Calculated properties

F on N's site with added H near the interface of Si3N4 on the polar faces of GaN, 1.2 Å inside GaN from interface 1, Si₃N₄/GaN on the (0001) Ga face; HISS (remark: one site in one model; its depth differs with its charge; not checked against measurements); energy required to remove the H atom to a free neutral atom at fixed defect charge +2: 1.60 eV; binding energy (BE) relative to gas-phase atomic H (E_F − E_VBM = 0 in GaN, positive means bound): 4.39 eV; E_bind(H) (isolated-atom reference, exothermic positive, E_F at midgap of GaN): 2.36 eV
N on O's site with added H near the interface of amorphous Al2O3 on amorphous InGaZnO4, 2.7 Å into the amorphous Al2O3 from interface 1; r2SCAN meta-GGA (remark: one site in one model; includes a wider rearrangement of the stack; the passivant doesn't stay bonded at the defect; not checked against measurements); energy required to remove the H atom to a free neutral atom at fixed defect charge +3: 3.68 eV; energy required to remove the H atom to a free neutral atom at fixed defect charge +2: 3.13 eV
N vacancy near the Si₃N₄-on-Si(001) interface after H addition to the defect, 2.1 Å into the a-Si₃N₄ from interface 1; HSE06 hybrid DFT (remark: one site in one model; a lower state of another sort isn't counted; includes a wider rearrangement of the stack; the defect moves or rebonds away from this site; not checked against measurements); binding energy referenced to a single H atom in vacuum (p-type limit with E_F at the Si VBM, positive for exothermic binding): 4.48 eV; binding energy E_b with respect to a free H atom (E_F at Si mid-gap, E_b > 0 if bound): 5.04 eV
Si vacancy with added H near the interface of nitrided SiO2 on 4H-SiC(11-20), d = 2.2 Å into 4H-SiC from interface 1; HSE06 hybrid DFT (remark: one site in one model; not checked against measurements); energy required to remove the H atom to a free neutral atom at fixed defect charge -2: 4.40 eV
V_O + H near the interface of m-HfO₂(001) on amorphous SiO₂, interface 2, 0.5 Å deep in the monoclinic HfO₂; HSE06 hybrid DFT (remark: one site in one model; includes a wider rearrangement of the stack; the passivant doesn't stay bonded at the defect; its depth differs with its charge; not checked against measurements); energy required to remove the H atom to a free neutral atom at fixed defect charge +2: 2.26 eV; binding energy (positive if bound) relative to a free H atom (Fermi level at the VBM of monoclinic HfO2): 5.37 eV
As on Ga's site with added H near the interface of Al2O3 on cation-terminated In0.5Ga0.5As(001), interface 1 (cation-terminated upper (001) face of In₀.₅Ga₀.₅As under Al₂O₃), 0.6 Å into In₀.₅Ga₀.₅As; HISS (remark: one site in one model; the passivant doesn't stay bonded at the defect; includes a wider rearrangement of the stack; not checked against measurements); energy required to remove the H atom to a free neutral atom at fixed defect charge +1: 2.75 eV; E_bind(H) (isolated-atom reference, exothermic positive, E_F at midgap of In₀.₅Ga₀.₅As): 2.45 eV; BE w.r.t. free H atom (positive = bound, E_F at In₀.₅Ga₀.₅As CB edge): 2.36 eV
nitrogen substituting for oxygen together with added hydrogen near the amorphous Al₂O₃/amorphous InGa₃Zn₂O₈ interface, 0.2 Å into the a-InGa₃Zn₂O₈ from interface 1; HSE06 hybrid DFT (remark: one site in one model; a nearby site is lower; a lower state of another sort isn't counted; includes a wider rearrangement of the stack; an unsure charge correction; the passivant doesn't stay bonded at the defect; not checked against measurements); energy required to remove the H atom to a free neutral atom at fixed defect charge +5: 4.36 eV
N vacancy plus H close to the interface between Al₂O₃ and the (0001) face of GaN, 6.2 Å inside GaN from interface 2, Al₂O₃/GaN on the (000-1) N face; r2SCAN meta-GGA (remark: one site in one model; not checked against measurements); energy required to remove the H atom to a free neutral atom at fixed defect charge +1: 1.41 eV; energy required to remove the H atom to a free neutral atom at fixed defect charge 0: 2.34 eV; BE w.r.t. free H atom (positive = bound, E_F at GaN CB edge): 2.34 eV